crystal & space group & method & remark & net magnetization [μB per atom] \\
\hline
Hf3WN6 & Ia-3 & DFT (r2SCAN) & - & 0.00 \\
Ce$_7$Ni$_2$O$_{16}$ & I4$_1$/amd, #141 & r2SCAN+U & - & 0.00 \\
tetragonal CsLaRh4Si4 & #123 & DFT (r2SCAN) & - & 0.00 \\
Ti3O3(AsO4)2 & C2/c & hybrid DFT (HSE06) & - & 0.00 \\
MgMo$_3$Se$_4$ & P1, #1 & DFT (r2SCAN) & - & 0.00 \\
Zr6Ge2Si9P & P-1 & DFT (r2SCAN) & - & 0.00 \\
Co$_{15}$Ge$_4$Si$_{26}$ & C2/m, #12 & DFT (r2SCAN) & - & 0.00 \\
Ni4GaP & Pmc21 & DFT (r2SCAN) & - & 0.00 \\
Ir$_3$PtSb$_4$ & P6$_3$/mmc, #194 & DFT (r2SCAN) & - & 0.00 \\
SrCa3LuYHf8Cu3Te6 & I4/mmm & DFT-PBEsol & - & 0.00 \\
Lu$_2$NiAl & Fm$\bar{3}$m, #225 & DFT (r2SCAN) & - & 0.00 \\
VW8In & R3m & DFT (r2SCAN) & the magnetic order is undecided & 0.00 \\
Hf$_2$TaCl & R$\bar{3}$m, #166 & r2SCAN+rVV10 & - & 0.00 \\
Ca$_2$AuBi & P2$_1$/m, #11 & DFT (r2SCAN) & - & 0.00 \\
TlBa$_2$TaO$_6$ & Fm$\bar{3}$m, #225 & DFT (r2SCAN) & - & 0.00 \\
Ge2Se3S & P42/nmc & r2SCAN+rVV10 & - & 0.00 \\